DFT results

Within r²SCAN+rVV10, a polar Pca2_1 Hf0.5Zr0.5O2(111) slab between the (0001) faces of two ruthenium electrodes shorted together (6 cation planes thick, ordered alloy, hcp Ru strained to fit the film, abrupt single-domain model, polarization counted from cubic fluorite, with 1/2 O added for each outermost cation at its top interface, polarized toward the top interface, planes counted from the interface that the polarization points away from) (remark: not checked against measurements) is found to have a DOS(EF) of cation plane 1 of 0.079 per eV per cation, a DOS(EF) of cation plane 2 of 0.0046 per eV per cation, a DOS(EF) of cation plane 3 of 0.00021 per eV per cation, a DOS(EF) of cation plane 4 of 6.2e-05 per eV per cation, a DOS(EF) of cation plane 5 of 0.0012 per eV per cation and a DOS(EF) of cation plane 6 of 0.032 per eV per cation.